Simulation summary

near-interfacial V_O in an amorphous SiO2/InGaZnO4 bilayer, both layers amorphous, 0.7 Å from interface 2 on the amorphous InGaZnO4 side
functional: HSE06
remark: one site in one model; one charge is only metastable; this method missed its lab check
Fermi level above the amorphous InGaZnO4 VBM at which charge states 0 and -1 have equal formation energy: 4.38 eV